DFT results

Crystal, Space group, System, Theory, Remark, Result
rhombohedral Co₄Fe, R3̄m, cell parameters taken from IrCo₄, r2SCAN, -, density of states within about 0.2 eV of the Fermi level 0.771 states/eV per atom; spin polarisation near the Fermi level -65.77 %; largest spin moment on one atom 2.949 μB
trigonal Al₂Mo₃Ta₃C₄, P3m1, -, PET-MAD-S 1.6 (machine-learned potential), -, bulk modulus 180 GPa
orthorhombic ZnLa₂Ca₂, Cmcm, -, SevenNet-0 (machine-learned potential), -, bulk modulus 25 GPa
monoclinic Ga₂AlP₂Sb, Cm, "biaxially strained by +2% in the (100) plane, cell otherwise fixed", GW (G₀W₀@HSE06), -, theoretical band gap 1.7 eV
orthorhombic SnCuO₃, Pnma, -, PBEsol, -, volume 11 Å³ per atom
trigonal Sc₂O₂Se, P3̄m1, -, PBEsol, -, elastic constant C13 89.06 GPa; elastic constant C33 237.7 GPa; elastic constant C44 89.34 GPa; Poisson's ratio (Hill average) 0.271; longitudinal speed of sound in a polycrystal 7.061 km/s; transverse speed of sound in a polycrystal 3.960 km/s
monoclinic Al₄RhIr, C2/m, -, PBEsol, -, volume 14 Å³ per atom
rhombohedral Pt₃RhCa₂, R3̄m, -, HSE06, -, theoretical band gap 0.0 eV
hexagonal LiO, P6̄m2, under +1.5% shear between [0001] and [112̄0], LDA, -, energy relative to the unstrained cell 0.104 meV/atom; shear stress 0.275 GPa
rhombohedral TaNaO₃, R3c, -, PBEsol, -, mean lattice thermal conductivity at 300 K 3.458 W/(m K); lattice thermal conductivity along the c axis at 300 K 3.630 W/(m K); mean lattice thermal conductivity at 300 K with a single isotope of each element 3.460 W/(m K)
monoclinic Pd₄Si₃Ge, Pm, -, LDA, -, density of states within about 0.2 eV of the Fermi level 0.248 states/eV per atom
monoclinic Mg₂Sr₃BaP₄, Cm, -, sX-LDA, -, theoretical band gap 1.5 eV
ZrGaSe, P4/nmm, -, SCAN, -, density of states within about 0.2 eV of the Fermi level 0.496 states/eV per atom
tetragonal TaIrO₄, I4₁md, -, r2SCAN, -, density 10.66 g/cm³; mean distance to the nearest neighbour 1.970 Å; lattice constant a 6.756 Å; lattice constant c 5.970 Å; mean distance from the Ir site to its 6 nearest neighbours 2.041 Å
V4NbC4, I4/m, -, r2SCAN, -, density 6.154 g/cm³; mean distance to the nearest neighbour 1.983 Å; lattice constant a 6.728 Å; lattice constant c 4.109 Å; mean distance from the Nb site to its 4 nearest neighbours 2.168 Å
HfSnO4, Cmmm, -3% biaxial strain in the (001) plane, PET-OMAD-S (machine-learned potential), -, "energy relative to the unstrained cell 23.78 meV/atom; mean in-plane stress, positive in tension -10.62 GPa"
half-Heusler IrHfSb, F4̄3m, -, LDA, -, theoretical smallest direct gap 1.091 eV
HfPdIn2, P4/mmm, -, PBEsol, -, volume 19 Å³ per atom
Sr2NbO4, I4/mmm, at 5 GPa, PBEsol, -, density of states within about 0.2 eV of the Fermi level 0.377 states/eV per atom
monoclinic Mn₄SSe₃, Cm, -, PBEsol, not the ground state, density of states within about 0.2 eV of the Fermi level 0.550 states/eV per atom; spin polarisation near the Fermi level -43.15 %; largest spin moment on one atom 4.283 μB
orthorhombic TaCu₃S₂Te₂, Cmm2, uniaxial [010] strain of +1.5%, HSE06, -, theoretical band gap 1.9 eV
cubic IrPbLiH₆, F4̄3m, -, PBEsol, -, mean electron effective mass 0.46 electron masses
monoclinic Au₂SrBaSi₄P₆, Pm, -, HSE06, -, formation energy -0.5 eV per atom
Cs2Li3AgCl4I2, P1, -, PBEsol, -, longitudinal speed of sound in a polycrystal 1.939 km/s; transverse speed of sound in a polycrystal 1.006 km/s; elastic Debye temperature 106.7 K